{"formula": "ScMg5", "sg": "P4/mmm", "xc": "DFT-r2SCAN", "⟨V_Bader⟩(Sc) [Å³]": 19.7, "⟨V_Bader⟩(Mg) [Å³]": 23.4}
{"formula": "Sc3Cu2Cd", "sg": "P4/mmm", "xc": "DFT-r2SCAN", "⟨V_Bader⟩(Sc) [Å³]": 12.1, "⟨V_Bader⟩(Cu) [Å³]": 23.1, "⟨V_Bader⟩(Cd) [Å³]": 28.7}
{"formula": "Ba2YMgTe5", "sg": "Cmc2_1", "xc": "r2SCAN+rVV10", "⟨V_Bader⟩(Ba) [Å³]": 28.4, "⟨V_Bader⟩(Y) [Å³]": 16.7, "⟨V_Bader⟩(Mg) [Å³]": 7.4, "⟨V_Bader⟩(Te) [Å³]": 47.8}
{"formula": "Nb2WCo9", "sg": "P4/mmm", "xc": "DFT-r2SCAN", "⟨V_Bader⟩(Nb) [Å³]": 12.0, "⟨V_Bader⟩(W) [Å³]": 13.2, "⟨V_Bader⟩(Co) [Å³]": 11.4}